DFT results

| formula | symmetry | system | method | remark | result |
|---|---|---|---|---|---|
| tetragonal lanthanum tin oxide (La4Sn2O) | I4/mmm, #139 | - | GGA-PBEsol | - | formation energy -1.3 eV per atom |
| Mo2Ir5Pt | Amm2 | Nb substituting for Mo (site 2 of 2), 1 in 8 | PET-OMAD-S (machine-learned potential) | - | substitution energy -1.3 eV |
| trigonal ordered AlAs0.25Sb0.75 | P3m1, #156 | neutral Sb-site vacancy (VSb) (site 2 of 3), 72-atom cell | GGA-PBEsol | doubtful: the moment doesn't fit the electron count, so bands are partly filled on this k-mesh | calculated gap between filled and empty levels 0.000 eV |
| Hg2Zn2S3Te | P3m1 | (11-20) surface, 6.1 Å film | r²SCAN+D4 | doubtful: it includes the strain energy of another functional's geometry | surface energy 0.3 J/m² |
| ThCr2Si2-type BaRu2As2 | I4/mmm | - | rev-vdW-DF2 | - | density of states within about 0.2 eV of the Fermi level 0.385 states/eV per atom |
| (001)-oriented tetragonal Au-Ag compound Au2Ag surface | I4/mmm, #139 | 6.1 Å film | optB86b-vdW | doubtful: it includes the strain energy of another functional's geometry | surface energy 1.2 J/m² |
| Mg2Pt9Sb | P4/mmm | Li substituting for Mg, 1 in 8 | r²SCAN+SOC | - | density of states within about 0.4 eV of the Fermi level 0.599 states/eV per atom |
| tetragonal zirconium titanium chromium nitride (Zr2Ti2CrN5) | I4/mmm, #139 | (110) surface plane, 4.4 Å film | r²SCAN+rVV10 | - | work function 2.4 eV |